First-principles data

compound, symmetry, system, theory, remark, result
TiSi3C4(01-11), P3m1, -, r²SCAN, may be polar, surface energy γ 2.56 J m-2
Lu3Sc2Al3O12 garnet, -, -, r²SCAN, -, net magnetization 0.00 Bohr magnetons per atom
Co2InP, Pmmn, spin-orbit: if heavy, "phonons alone in r2SCAN, at 300 K", -, "resistivity due to electron-phonon scattering at room temperature 12.60 μΩ cm; electron mean free path λ at room temperature (r2SCAN, with any SOC correction) 10.9 nm"
NaHgCdInTe4, I-4, "temperature: 600, bands: hse06, carriers: holes, doping: 19", "AMSET without the carriers' screening of phonons (r2SCAN's bands fitted to HSE06's, with spin-orbit coupling)", -, "hole mobility at 600 K (AMSET) 11 cm2/V·s; μh (AMSET, 600 K, second-best axis) 10 cm2/V·s; ratio of POP to total scattering rate for holes in the pristine crystal at T = 600 K 97 %; hole POP scattering rate at 600 K (undoped crystal) 213.2 per ps; AMSET-calculated mobility at 600 K for a hole concentration of 10¹⁹ cm⁻³ 10 cm2/V·s; electrical conductivity σ computed with AMSET for 10¹⁹ cm⁻³ hole doping at 600 K 16 S/cm"
Cs2MgHfO4(100), I-4, -, r²SCAN, -, ionization potential (IP) 3.80 eV
KTlRe2O8(1-20), P1, -, r²SCAN, -, surface energy γ 0.16 J m-2
NaMgSb, P4/nmm, "temperature: 900, bands: hse06, carriers: holes, doping: 19", strained cells' stresses (r2SCAN+rVV10), -, longitudinal modulus used as AMSET input 55 GPa
FeBe3B2, Imm2, -, r²SCAN, -, atomic volume 6.8 Å3/atom